crystal, space group, functional, remark, theoretical band-gap energy [eV], measured
orthorhombic PdSrCsF6, "Imma, no. 74", HSE06, -, 3.2, -
monoclinic Cu4La11Si6, "C2/m, no. 12", r2SCAN, -, 0.0, -
hexagonal GaMnSm3S7, "P6_3, no. 173", HSE06, 4f levels left out, 2.8, -
orthorhombic C8H4CuN2O4, "Pnma, no. 62", HSE06, -, 2.3, -
tetragonal VInBr2F, "P4/mmm, no. 123", r²SCAN+U, -, 1.3, -
tetragonal MnCr3Ta4, "P4/mmm, no. 123", r2SCAN, -, 0.0, -
hexagonal Cd3AmP3, "P6_3/mmc, no. 194", HSE06, -, 0.0, -
hexagonal PdPrSb, "P6_3/mmc, no. 194", HSE06, 4f levels left out, 0.0, -
Ba2As3O6Br, P21/m, HSE06, -, 4.8, -
ScAlWO6, P-31c, HSE06, -, 4.4, -
hexagonal MoWMg2N4, "P-6m2, no. 187", HSE06, -, 1.0, -
monoclinic NpUBa2S6, "P2_1/c, no. 14", HSE06, -, 1.1, -
Ni2Pt, Pm, HSE06, -, 0.0, -
rhombohedral V3CsBr12, "R3c, no. 161", r²SCAN+U+rVV10, -, 0.0, -
orthorhombic NbTe3, "Cmcm, no. 63", r²SCAN+rVV10, -, 0.0, -
AlPSe, C2/m, HSE06, -, 1.4, -
orthorhombic Cu4LaSr3O8, "Pmc2_1, no. 26", HSE06, -, 2.6, -
Cs2PuB2O7, C2/c, r2SCAN, -, 1.4, -
monoclinic Pu4AsBr5, "C2/m, no. 12", HSE06, -, 0.0, -
Co2PdPt2, C2/m, HSE06, -, 0.0, -
Mn4AsP3, Pmm2, HSE06, -, 0.0, -
triclinic MnK2P2S7, "P-1, no. 2", HSE06, -, 1.2, -
orthorhombic CuNa2P, "Cmcm, no. 63", HSE06, -, 1.3, -
MoTe2, Pmn21, r²SCAN+rVV10, -, 0.0, MoTe2 (2H): band gap 1.0 eV (approximate value)